DFT results

Sc3HfIr4 (I4/mmm) by DFT (r2SCAN) → electric field gradient V$_{zz}$ at Hf 3.08 ×10²¹ V/m², absolute value of the nuclear quadrupole coupling constant of hafnium 251 MHz, frequency of the uppermost Hf NQR line 53.8 MHz, electric field gradient V$_{zz}$ at Ir -6.28 ×10²¹ V/m², asymmetry parameter of the electric field gradient at Ir 0.21
AlAu$_4$MgMn$_2$ (P4/mmm) by DFT (r2SCAN) → electric field gradient V$_{zz}$ at Au 2.34 ×10²¹ V/m², asymmetry parameter of the electric field gradient at Au 0.81
Y4AuPTe2 (P2/m) by r2SCAN+rVV10 → electric field gradient V$_{zz}$ at Au -25.0 ×10²¹ V/m², asymmetry parameter of the electric field gradient at Au 0.25, absolute value of the nuclear quadrupole coupling constant of gold 331 MHz, frequency of the uppermost Au NQR line 167 MHz
AgIr$_5$Sc$_6$ (Immm) by DFT (r2SCAN) → electric field gradient V$_{zz}$ at Ag -0.46 ×10²¹ V/m², asymmetry parameter of the electric field gradient at Ag 0.92
AuCsS$_3$ (C2/c) by r2SCAN+rVV10 → electric field gradient V$_{zz}$ at Au -56.0 ×10²¹ V/m², asymmetry parameter of the electric field gradient at Au 0.15
LaPtRhSn$_2$ (P4/nmm) by DFT (r2SCAN) → electric field gradient V$_{zz}$ at Pt -1.52 ×10²¹ V/m², asymmetry parameter of the electric field gradient at Pt 0.00
CoIr6Pt (C2/m) by DFT (r2SCAN) → electric field gradient V$_{zz}$ at Pt -3.31 ×10²¹ V/m², asymmetry parameter of the electric field gradient at Pt 0.22
AuBr$_2$I$_2$Rb (P2$_1$/c) by r2SCAN+rVV10 → electric field gradient V$_{zz}$ at Au 8.43 ×10²¹ V/m², asymmetry parameter of the electric field gradient at Au 0.35
AlAuHf$_2$ (P4/mmm) by DFT (r2SCAN) → electric field gradient V$_{zz}$ at Hf 8.64 ×10²¹ V/m², absolute value of the nuclear quadrupole coupling constant of hafnium 704 MHz, frequency of the uppermost Hf NQR line 151 MHz, electric field gradient V$_{zz}$ at Au -17.7 ×10²¹ V/m², asymmetry parameter of the electric field gradient at Au 0.00
Au$_2$PbY$_2$ (P4$_2$/mnm) by DFT (r2SCAN) → electric field gradient V$_{zz}$ at Au 11.0 ×10²¹ V/m², asymmetry parameter of the electric field gradient at Au 0.79, absolute value of the nuclear quadrupole coupling constant of gold 146 MHz, frequency of the uppermost Au NQR line 79.9 MHz
Cl$_4$GaHg$_2$Li (Fddd) by r2SCAN+rVV10 → electric field gradient V$_{zz}$ at Hg 1.23 ×10²¹ V/m², asymmetry parameter of the electric field gradient at Hg 0.57
CuNiPt (P4/nmm) by DFT (r2SCAN) → electric field gradient V$_{zz}$ at Pt 7.11 ×10²¹ V/m², asymmetry parameter of the electric field gradient at Pt 0.00
Au$_2$LaZn (Pnma) by DFT (r2SCAN) → electric field gradient V$_{zz}$ at Au -20.6 ×10²¹ V/m², asymmetry parameter of the electric field gradient at Au 0.18
CaHfIrO6 (P-31c) by DFT (r2SCAN) → electric field gradient V$_{zz}$ at Hf 13.9 ×10²¹ V/m²
Ir6Al2B (Fm-3m) by DFT (r2SCAN) → electric field gradient V$_{zz}$ at Ir -14.1 ×10²¹ V/m², asymmetry parameter of the electric field gradient at Ir 0.00, absolute value of the nuclear quadrupole coupling constant of iridium 279 MHz, frequency of the uppermost Ir NQR line 140 MHz
HgNd$_2$O$_4$ (C2/m) by DFT (r2SCAN) → electric field gradient V$_{zz}$ at Hg -68.5 ×10²¹ V/m², asymmetry parameter of the electric field gradient at Hg 0.10, absolute value of the nuclear quadrupole coupling constant of mercury 641 MHz, frequency of the uppermost Hg NQR line 321 MHz